Computed values

With r²SCAN, we obtain for the (100) facet of GdTiO3 (Pnma) (top layer 2 O, then Gd) an out-of-plane displacement of outer oxygen atoms (positive away from the slab centre) of -0.22 angstrom.
With r²SCAN, we obtain for a random alloy of GdTa0.75Nb0.25O4 (C2/c) an average first-neighbour Ta–O interatomic distance of 1.90 angstrom and an average first-neighbour Nb–O interatomic distance of 1.89 angstrom.
Calculations on the (100) facet of Sc2RuAg3 (P4/mmm) (top layer Sc2Ag, then RuAg2) with r²SCAN yield a work function of 3.21 eV.
With r²SCAN, we obtain for the (0001) surface of Zr9Mo4B (P63/mmc) (ending in half a plane of Mo over 3 Zr) a work function of 3.33 eV.
With r2SCAN with HSE06 band edges, we obtain for a N-on-O antisite in Zn2AlO2N (Cmc21) an emission linewidth at 300 K for electron capture by the 0 charge state of 0.46 eV.
Calculations on an O monovacancy in monoclinic hafnium oxide (at (0.43, 0.17, 0.66) on a 4e lattice site) with r2SCAN with HSE06 band edges (remark: further charges may be stable) yield a trap level Et − Ev (2+/+) of 3.54 eV, a trap depth Ec − Et (2+/+) of 2.15 eV, a trap level Et − Ev (+/0) of 4.08 eV, a donor ionization energy (+/0) of 1.61 eV, an acceptor ionization energy (0/−) of 5.28 eV and a trap depth Ec − Et (0/−) of 0.41 eV.
With r2SCAN with HSE06 band edges, we obtain for H at an interstitial site in palmierite-type barium phosphate (defect formation energy minimized over growth conditions) a formation energy with the Fermi level at midgap of 1.42 eV.
With r²SCAN, we obtain for the (10-11) facet of HoAu3Al7 (R-3c) (top layer Al, then AuAl) a work function of 4.20 eV.
Calculations on the (10-10) facet of GdFe4B (P6/mmm) (top layer Gd2Fe2, then FeB and, on the other side, top layer FeB, then 4 Fe) with r²SCAN yield an avg. surface energy γs of 2.09 J/m2 and an average tensile surface stress (τ11 + τ22)/2 of 1.5 N/m.
With r2SCAN with HSE06 band edges, we obtain for Al at the Ti position in ZnTiF6 (zinc hexafluorotitanate) (R-3) (remark: further charges may be stable) an unpaired electron number in the q = 0 state of 1 and an unpaired electron number in the q = -1 state of 0.00.
Calculations on Ca2O(OH)2 (P-3m1) with r2SCAN+rVV10 yield an E_exf of 22.2 meV/Å², a layer exfoliation energy (ΔE_exf) of 33 meV per atom, an exfoliation energy from a more stable stacking of 33.6 meV/Å², a monolayer ionization potential of 4.53 eV and an electron affinity (EA) of a single layer of 0.66 eV.
Calculations on the (100) surface of Hf2AlGe3 (Amm2) (ending in HfAlGe over HfGe2 and, on the other side, ending in HfGe2 over HfAlGe) with r²SCAN yield an avg. surface energy γs of 1.53 J/m2 and an average tensile surface stress (τ11 + τ22)/2 of 1.7 N/m.
With r2SCAN+rVV10 with HSE06 band edges, we obtain for Co at the vanadium position in α-vanadium pentoxide (Pmmn) (defect formation energy minimized over growth conditions) (remark: further charges may be stable) an E_f(q = -2, EF = E_VBM) of 8.62 eV.
Calculations on CuTa4S8 (P-1) with r2SCAN+rVV10 yield an E_exf of 25.2 meV/Å², a layer exfoliation energy (ΔE_exf) of 37 meV per atom, a monolayer density of states at the Fermi level of 0.40 per eV per atom, a work function W of the 2D sheet of 6.00 eV and a monolayer thickness between outermost atomic centers of 9.60 angstrom.
With r2SCAN+rVV10, we obtain for RuSe2 (ruthenium diselenide) (C2/m) an E_exf of 24.2 meV/Å², a layer exfoliation energy (ΔE_exf) of 83 meV per atom, a monolayer ionization potential of 5.41 eV and an electron affinity (EA) of a single layer of 4.43 eV.
With r2SCAN on a learned potential's paths, we obtain for V_Pd migration in Pd4AgBi (C2/m) (path: the easiest) a migration energy ΔEm of 0.70 eV.
With r2SCAN with HSE06 band edges, we obtain for a Cd monovacancy in MgCd2ZnO4 (Imma) (Wyckoff 4a (0, 0, 0), at the chemical potential limit that most favors the defect) an E_f(q = +2, EF = E_VBM) of 2.56 eV, an E_f(q = -1, EF = E_VBM) of 3.47 eV and an E_f(q = -2, EF = E_VBM) of 4.02 eV.
With r²SCAN, we obtain for the (001) surface of FePSe (P21/c) (ending in P over Se, from the bulk band edges) an E_vac − E_VBM of 5.32 eV.
Calculations on Cl at the S position in MgBe2S3 (Cc) (4a site at (0.35, 0.4, 0.09)) with HSE (remark: further charges may be stable) yield a trap level Et − Ev (+/0) of 3.74 eV, a donor ionization energy (+/0) of 0.38 eV, an acceptor ionization energy (0/−) of 4.05 eV and a trap depth Ec − Et (0/−) of 0.06 eV.
With DD-RSH-CAM, we obtain for Li on Mg's site in MgCdO2 (Cm) (site 2a at 0 0 0) a trap level Et − Ev (+/0) of 1.56 eV, a donor ionization energy (+/0) of 2.19 eV, an acceptor ionization energy (0/−) of 1.70 eV and a trap depth Ec − Et (0/−) of 2.04 eV.
Calculations on Ga at the Ge position in NbRhGe (F-43m) (defect formation energy minimized over growth conditions) with r2SCAN with HSE06 band edges yield a formation energy with the Fermi level at midgap of 0.60 eV.
Calculations on Ta hopping between interstitial positions in BAs (boron arsenide) (zinc-blende, q = +1) with r²SCAN (remark: this method missed its lab check) yield a migration energy Em for 3D transport of 3.12 eV.
Calculations on As at the Te position in RhGeTe (Pbca) (defect formation energy minimized over growth conditions) with r2SCAN with HSE06 band edges yield a formation energy with the Fermi level at midgap of 0.66 eV.
Calculations on an Ag-on-As antisite in K2AgAs3Se6 (P21/c) (4e site, x = 0.28, y = 0.09, z = 0.66, in the growth limit that most favours the defect) with r2SCAN+rVV10 with HSE06 band edges yield an E_f(q = +2, EF = E_VBM) of 1.56 eV, an E_f(q = +1, EF = E_VBM) of 0.96 eV, an E_f(q = 0, EF = E_VBM) of 1.07 eV, an E_f(q = -1, EF = E_VBM) of 1.88 eV and an E_f(q = -2, EF = E_VBM) of 2.96 eV.